At the DFT-r2SCAN level, NiCoP (P4/nmm, #129) shows a bulk modulus of 230 GPa.

At the PET-OMAD-S (machine-learned potential) level, PbGa₂Y₃Ge (Cm, #8) shows a G_VRH of 34.60 GPa, an isotropic Young's modulus in the Voigt–Reuss–Hill (VRH) scheme of 88.47 GPa, a polycrystalline Poisson's ratio ν (Hill average) of 0.278, an isotropic aggregate V_P of 3.999 km/s, a v_t (polycrystal) of 2.216 km/s and an elastic-constant Debye temperature T_D of 258.1 K.